Simulation summary

Ca2P2S6 in P21/c | r²SCAN+U ΔSCF, scaled to measurement | predicted lowest Ce³⁺ 4f → 5d excitation energy 3.09 eV
Ag2MgSnSeS3 in No. 8 | r²SCAN+rVV10 | V/N 24.3 Å3/atom
K2CuNbSe4 in Fddd, neutral Cu vacancy, Cu-rich | r²SCAN | energy of formation 1.59 eV
MgGe64 in No. 215 | r²SCAN+rVV10 | incompressibility 65 GPa
Pb15TaTe24 in No. 1 | r²SCANh | magnetic moment 0.03 Bohr magnetons per atom
BaGa2Te2Se2 in No. 66 | r²SCAN+rVV10 | V/N 32.1 Å3/atom
Mn2Pd3 in No. 139, (001) slab | RPBE (remark: on (001), next to Mn and Pd) | final-state energy EFS for H2 dissociation (adjacent fragments, RPBE) -0.24 eV
InAl2N3 in No. 186 | HSE | calculated E_gap 2.47 eV
CoAl31Bi16Sb16 in No. 5 | r²SCAN+rVV10 | density 5.29 g/cm3 | decomposition energy (negative if stable) 67 meV per atom | cohesive energy per atom 3.30 eV atom⁻¹ | total DOS at the Fermi energy 0.11 per eV per atom
Ba8AuSb5 in No. 82 | r²SCAN+rVV10 | incompressibility 29 GPa
Ca2Nd2FeNb3O14 in No. 13, H_i | r²SCAN+U (remark: 4f moments left out) | binding energy of an extra hydrogen atom to the host lattice -0.16 eV | change in cell volume induced by one extra hydrogen atom 7.6 Å³ | ΔM_tot of the cell on adding one H atom 1 μ_B
Ni7SnB16O32 in No. 5 | r²SCAN+U | largest local moment 1.73 μ_B | μ0M 0.05 T | min(E_non-FM) − EFM -5 meV per magnetic atom
ScCo6As4 in No. 187, (20-21) slab | r²SCAN (remark: on the CoAs side of (20−21), next to Co and Sc) | DFT-r2SCAN reaction barrier for N2 dissociation from the adsorbed molecular precursor 1.73 eV | r2SCAN N2(g) dissociative chemisorption barrier 0.85 eV | r2SCAN final-state (FS) energy of N2 split into neighbouring adsorbates -0.90 eV | N2 dissociation TS energy (r2SCAN) 0.845 eV
NbSiO4 in No. 88 | r²SCAN | density 5.42 g/cm3 | decomposition energy (negative if stable) 118 meV per atom | cohesive energy per atom 6.53 eV atom⁻¹
SrNi4O8 in No. 166 | r²SCAN | density 4.52 g/cm3 | decomposition energy (negative if stable) -12 meV per atom | cohesive energy per atom 4.70 eV atom⁻¹
Zr2TiC3 in P-3m1, (11-22) surface | the study of adsorption in the RPA (on RPBE's orbitals and structures) | RPA energy of atop CO relative to its most stable non-atop site 0.11 eV